Computed values

* Ta2Fe3Si (P63/mmc, hexagonal): r²SCAN average Bader volume of Ta 14.4 Å^3, average Bader volume of Fe 12.0 Å^3, average Bader volume of Si 14.2 Å^3
* MgZnGa2 (Cmcm, orthorhombic): r²SCAN average Bader volume of Mg 7.1 Å^3, average Bader volume of Zn 18.3 Å^3, average Bader volume of Ga 22.4 Å^3
* C22H23ClN2O3 (P1): r²SCAN+rVV10 average Bader volume of C 8.2 Å^3, average Bader volume of H 6.4 Å^3, average Bader volume of O 13.9 Å^3, average Bader volume of N 18.0 Å^3, average Bader volume of Cl 29.1 Å^3
* TbRu3B2 (P6/mmm): r²SCAN average Bader volume of Tb 15.3 Å^3, average Bader volume of Ru 15.7 Å^3, average Bader volume of B 8.0 Å^3
* CoFeCm2O6 (P21/c): r²SCAN+U average Bader volume of Co 7.2 Å^3, average Bader volume of Fe 7.2 Å^3, ⟨V_Bader⟩(Cm) 15.9 Å^3, average Bader volume of O 11.1 Å^3
* Ba2Ca3Pd4 (P21/c, monoclinic): r²SCAN average Bader volume of Ba 28.8 Å^3, average Bader volume of Ca 15.4 Å^3, average Bader volume of Pd 35.6 Å^3
* Zr4AuGaC2 (P-6m2): r²SCAN average Bader volume of Zr 13.7 Å^3, average Bader volume of Au 26.4 Å^3, average Bader volume of Ga 25.2 Å^3, average Bader volume of C 14.7 Å^3
* V4ZnGeC2 (P-6m2): r²SCAN average Bader volume of V 9.4 Å^3, average Bader volume of Zn 17.6 Å^3, average Bader volume of Ge 18.0 Å^3, average Bader volume of C 10.7 Å^3
* Hf2PdZn16 (R3m, rhombohedral): r²SCAN average Bader volume of Hf 16.7 Å^3, average Bader volume of Pd 18.3 Å^3, average Bader volume of Zn 14.1 Å^3
* Tl3U2VSe6 (C2/m): r²SCAN+rVV10 average Bader volume of Tl 30.2 Å^3, average Bader volume of U 21.6 Å^3, average Bader volume of V 12.9 Å^3, average Bader volume of Se 31.1 Å^3
* K5H3Br2 (C2/m, monoclinic): r²SCAN+rVV10 average Bader volume of K 23.2 Å^3, average Bader volume of H 22.0 Å^3, average Bader volume of Br 46.7 Å^3
* CaPtBr5 (C2/c): r²SCAN+rVV10 average Bader volume of Ca 14.7 Å^3, average Bader volume of Pt 17.8 Å^3, average Bader volume of Br 34.0 Å^3
* BaMg2In4Ga (R-3m, rhombohedral): r²SCAN average Bader volume of Ba 31.2 Å^3, average Bader volume of Mg 10.6 Å^3, average Bader volume of In 36.5 Å^3, average Bader volume of Ga 21.5 Å^3
* TiRuP (Pnma): r²SCAN average Bader volume of Ti 9.7 Å^3, average Bader volume of Ru 16.1 Å^3, average Bader volume of P 15.3 Å^3
* FrCuSb2S4 (C2/c, monoclinic): r²SCAN+rVV10 average Bader volume of Fr 39.7 Å^3, average Bader volume of Cu 14.8 Å^3, average Bader volume of Sb 25.8 Å^3, average Bader volume of S 29.1 Å^3
* Ca2BiF2 (I4/mmm, tetragonal): r²SCAN average Bader volume of Ca 13.1 Å^3, average Bader volume of Bi 47.7 Å^3, average Bader volume of F 13.7 Å^3
* La5Sn2Se2 (Cmce, orthorhombic): r²SCAN+rVV10 average Bader volume of La 25.8 Å^3, average Bader volume of Sn 36.5 Å^3, average Bader volume of Se 33.8 Å^3
* C21H34O4SSi (P1, triclinic): r²SCAN+rVV10 average Bader volume of H 6.7 Å^3, average Bader volume of Si 4.1 Å^3, average Bader volume of C 10.0 Å^3, average Bader volume of O 16.4 Å^3, average Bader volume of S 7.0 Å^3
* Sc3AuC (Imma, orthorhombic): r²SCAN average Bader volume of Sc 11.3 Å^3, average Bader volume of Au 37.5 Å^3, average Bader volume of C 17.9 Å^3
* Sr2MgIr2 (C2/c, monoclinic): r²SCAN average Bader volume of Sr 19.7 Å^3, average Bader volume of Mg 8.8 Å^3, average Bader volume of Ir 36.6 Å^3
* Mg3RuRh2In3 (P-62m, hexagonal): r²SCAN average Bader volume of Mg 6.1 Å^3, average Bader volume of Ru 22.8 Å^3, average Bader volume of Rh 27.4 Å^3, average Bader volume of In 21.5 Å^3
* Hf4NiZn3 (P4/mmm, tetragonal): r²SCAN average Bader volume of Hf 16.0 Å^3, average Bader volume of Ni 17.9 Å^3, average Bader volume of Zn 18.6 Å^3
* UOsGa5 (P4/mmm): r²SCAN average Bader volume of U 20.5 Å^3, average Bader volume of Os 21.9 Å^3, average Bader volume of Ga 17.0 Å^3
* HfNbMo2 (Fm-3m, cubic): r²SCAN average Bader volume of Hf 14.2 Å^3, average Bader volume of Nb 15.7 Å^3, average Bader volume of Mo 19.7 Å^3